* orthorhombic CdP₂, electron transport: r²SCAN + spin-orbit coupling Seebeck coefficient α for a doping density of 1e+18/cm³ at 300 K -535 μV K⁻¹, Seebeck coefficient α for a doping density of 1e+19/cm³ at 300 K -339 μV K⁻¹, Seebeck coefficient α for a doping density of 1e+20/cm³ at 300 K -161 μV K⁻¹, Seebeck coefficient α for a doping density of 1e+21/cm³ at 300 K -45 μV K⁻¹
* Tl2U3MoO12 [C2/m]: r²SCAN+U net magnetic moment μ 0.11 μB/atom